DFT results

With DFT-PBE, we obtain for SSe2Y2 [P-6m2, No. 187] (at the lattice parameters of La2SSe2) a hole effective mass m_h* harmonically averaged over directions of 0.317 m_e.
With BLYP, we obtain for GaInO4Zn [R3m, No. 160] (uniaxial strain ε = -2.4% along [0001]) a hole effective mass m_h* harmonically averaged over directions of 1.924 m_e, a total energy per atom referenced to zero strain of 3.537 meV atom⁻¹ and a σ_uniaxial (tensile > 0) of -3.649 GPa.
With DFT-PBE, we obtain for Li2CuTeS3I [Cm] a hole effective mass m_h* harmonically averaged over directions of 0.777 m_e.
With DFT-PBE, we obtain for Ba2O9SrTi3 [Amm2, No. 38] (remark: doubtful) a hole effective mass m_h* harmonically averaged over directions of 1.411 m_e.